{"compound": "Ba3Ag2Sb4", "space_group": "C2/m, No. 12", "method": "r2SCAN+rVV10", "elastic constant (C46) [GPa]": 2.9}
{"compound": "skutterudite TbRu4P12", "method": "r2SCAN", "volume [Å³ per atom]": 15}
{"compound": "NbMn12", "space_group": "I-4m2, No. 119", "method": "r2SCAN", "mean Bader basin volume (Nb) [Å³]": 18.4, "mean Bader basin volume (Mn) [Å³]": 14.4}
{"compound": "SrBiSb", "space_group": "Cmcm, No. 63", "method": "r2SCAN+rVV10", "mean Bader charge (Sr) [e]": 1.36, "mean Bader charge (Bi) [e]": -0.54, "mean Bader charge (Sb) [e]": -0.82}
{"compound": "TiCo4Ir", "space_group": "F-43m", "method": "r2SCAN", "wavelength (dip in reflectance) [nm]": 420, "reflectance (dip in reflectance) [%]": 53}
{"compound": "SrMg2Au", "space_group": "Cmcm, No. 63", "method": "r2SCAN", "width of hyperbolic range [eV]": 0.00, "mean interband ε2 from 800 to 2500 nm": 33}
{"compound": "Zr2Ni3Sn2", "space_group": "R3m, No. 160", "method": "r2SCAN", "reflectance (450 nm) [%]": 44, "reflectance (550 nm) [%]": 47, "reflectance (633 nm) [%]": 46, "reflectance (650 nm) [%]": 46}
{"compound": "Ca2CrNbO6", "space_group": "Fm-3m", "method": "r2SCAN+U", "net moment [μB per atom]": 0.0}
{"compound": "Ba2Mg", "space_group": "P4/mmm, No. 123", "method": "r2SCAN", "volume [Å³ per atom]": 51}
{"compound": "BaSrCa2Ag4", "space_group": "R-3m, No. 166", "method": "r2SCAN", "electrons per atom (filled shells, Ba 5p)": 6.0, "band centre from the Fermi level (filled shells, Ba 5p) [eV]": -13.94, "electrons per atom (filled shells, Ag 4d)": 9.9, "band centre from the Fermi level (filled shells, Ag 4d) [eV]": -4.92}
{"compound": "Mg2Al3Si2", "space_group": "C2/m, No. 12", "method": "r2SCAN", "unscreened plasma energy of free electrons [eV]": 6.49, "least unscreened plasma energy over polarisations [eV]": 5.13, "lowest plasmon [eV]": 15.47, "plasmonic quality −ε1/ε2 at 633 nm": 0.53, "sunlight absorbed by an opaque piece [%]": 27, "daylight through a 10 nm film [%]": 12}
{"compound": "Ti2Mo4Si5", "space_group": "Ibam", "method": "r2SCAN", "states at the Fermi level [per eV per atom]": 0.56}
{"compound": "AuSbTe2", "space_group": "R-3m", "method": "r2SCAN+rVV10", "interband ε2 (0.5 eV)": 21, "interband ε2 (0.75 eV)": 75, "interband ε2 (1 eV)": 46, "interband ε2 (1.25 eV)": 74, "interband ε2 (1.5 eV)": 72, "interband ε2 (2 eV)": 33}
{"compound": "LaIr2Sn2", "space_group": "P2_1/m, No. 11", "method": "r2SCAN", "plasma frequency [eV]": 3.30, "rms Fermi velocity [×10⁵ m/s]": 3.69, "resistivity times mean free path [×10⁻¹⁶ Ω m²]": 18.7, "lowest plasma frequency [eV]": 1.92, "highest plasma frequency [eV]": 4.34, "resistivity times mean free path along best axis [×10⁻¹⁶ Ω m²]": 11.1}
{"compound": "Zr4Ta3", "space_group": "I4/mmm, No. 139", "method": "r2SCAN", "volume [Å³ per atom]": 21}
{"compound": "K2Co3V2O8(OH)2", "space_group": "C2/m, No. 12", "method": "HSE06", "calculated band gap [eV]": 3.9}
{"compound": "Ba8In2Si", "space_group": "C2/m", "method": "r2SCAN", "log moment slope with log volume": 1.39, "hydrostatic bulk modulus [GPa]": 15.0}
{"compound": "Ti3TcRh2", "space_group": "P4/mmm, No. 123", "method": "r2SCAN", "states at the Fermi level per eV per atom of its element (Ti 3d)": 0.64, "states at the Fermi level per eV per atom of its element (Tc 4d)": 0.13, "states at the Fermi level per eV per atom of its element (Rh 4d)": 0.54}
{"compound": "SrCu5In", "space_group": "I-4m2, No. 119", "method": "r2SCAN", "reflectance (450 nm) [%]": 50, "reflectance (550 nm) [%]": 62, "reflectance (633 nm) [%]": 73, "reflectance (650 nm) [%]": 75}
{"compound": "Ni4Sb3Te5", "space_group": "R3, No. 146", "method": "r2SCAN", "energy of formation [eV per atom]": -0.2}
{"compound": "Sr3AlBi3", "space_group": "Cmce, No. 64", "method": "r2SCAN+rVV10", "elastic constant (C44) [GPa]": 16.9, "elastic constant (C55) [GPa]": 14.9, "elastic constant (C66) [GPa]": 17.2}
{"compound": "La4Mg", "space_group": "R-3m", "method": "r2SCAN", "colour CIELAB (L*)": 88, "colour CIELAB (a*)": 0.00, "colour CIELAB (b*)": 1, "colour CIELAB (C*)": 1}
{"compound": "Ni2PdCu9", "space_group": "P4/mmm, No. 123", "method": "r2SCAN", "energy of formation [eV per atom]": 0.0}
{"compound": "CsFeCr2O8", "space_group": "C2/m, No. 12", "method": "r2SCAN+U", "distance to the next valence band of its spin [eV]": 0.09}